{"formula": "interstitial oxygen close to the interface between Al₂O₃ and GaN(0001)", "case": "5.1 Å into amorphous Al₂O₃ from interface 2 (N face, (0001̄), of GaN against Al₂O₃), bonded to 2 Al + 1 O at charge 0 and to 3 Al at charge -2", "xc": "TASK", "remark": "one site in one model; a metastable level in HSE06; the defect moves or rebonds away from this site; its depth differs with its charge; the same calculation in HSE06 missed its lab check", "Et − Ev (0/-1), GaN [eV]": 0.64, "Et − Ev (-1/-2), GaN [eV]": 0.12}
{"formula": "Al vacancy near the pseudomorphic Al₀.₅Ga₀.₅N/GaN(0001) interface", "case": "Ga-polar (0001) GaN/Al₀.₅Ga₀.₅N interface 1, 1.6 Å into the Al₀.₅Ga₀.₅N, site with 4 N bonds", "xc": "r²SCAN", "remark": "one site in one model; a metastable level in HSE06; a broken-symmetry spin state; the same calculation in HSE06 missed its lab check", "Et − Ev (+1/0), GaN [eV]": 0.01}
{"formula": "near-interface V_N, Si₃N₄ on the polar faces of GaN", "case": "3.9 Å from the Si₃N₄/Ga-face GaN(0001) interface (interface 1), on the GaN side", "xc": "TASK", "remark": "one site in one model; one charge is only metastable; the same calculation in HSE06 missed its lab check", "Et − Ev (+3/+1), GaN [eV]": -0.05, "Et − Ev (+2/+1), GaN [eV]": -0.14}
{"formula": "a Ga dangling bond (backed by three N) with added NH2 near the interface of SiO2 on the polar faces of GaN", "case": "0.7 Å into the GaN from interface 1, the Ga face, (0001), of GaN against SiO2", "xc": "HISS", "remark": "one site in one model; a lower structure may be missing; the passivant also bonds to other atoms; its depth differs with its charge; the same calculation in HSE06 missed its lab check", "Et − Ev (+2/0), GaN [eV]": 1.09}
{"formula": "O vacancy close to the GaN(0001)/Al₂SiO₅ interface", "case": "1.5 Å into amorphous Al₂SiO₅ from interface 2 (N face, (0001̄), of GaN against Al₂SiO₅), site bonded to 2 Al + 1 Si", "xc": "r²SCAN", "remark": "one site in one model; a metastable level in HSE06; the same calculation in HSE06 missed its lab check", "Et − Ev (+1/0), GaN [eV]": 1.60}
{"formula": "a Ga vacancy near the interface of pseudomorphic Al0.25Ga0.75N on GaN(0001)", "case": "4.2 Å into the Al0.25Ga0.75N from interface 1, the Ga face, (0001), of GaN against Al0.25Ga0.75N, at a site bonded to 4 N", "xc": "HISS", "remark": "one site in one model; a metastable level in HSE06; the defect moves or rebonds away from this site; a broken-symmetry spin state; the same calculation in HSE06 missed its lab check", "Et − Ev (+2/+1), GaN [eV]": 0.39}
{"formula": "V_N–O complex near the HfO₂/GaN(0001) interface", "case": "1.5 Å from the HfO₂/Ga-face GaN(0001) interface (interface 1), on the GaN side", "xc": "r²SCAN", "remark": "one site in one model; one charge is only metastable; the same calculation in HSE06 missed its lab check", "Et − Ev (+1/0), GaN [eV]": 2.69}